Computed values

Within r2SCAN + SOC + Boltzmann transport with a constant mean free path, Hf2PdH2 [I4/mmm] (r2SCAN structure) (remark: the same calculation in r2SCAN missed its lab check) is found to have an apparent carrier concentration from the magnitude of the mean Hall coefficient at 295 K of 5.76 ×10²² cm⁻³ and a Hall mobility μ_H at 295 K per nanometer of mean free path of 1.23 cm²/(V s).
Within RPA+rSE@PBEsol//r2SCAN+rVV10, NH₃ adsorbed on silicon (100)-(2×1) with one NH₂ and one H on every dimer, the NH₂ groups lined up on the same side of the row (molecularly adsorbed at 0.85 per nm²) (remark: not checked against measurements) is found to have an E_ads (negative for stable adsorption) of -0.40 eV.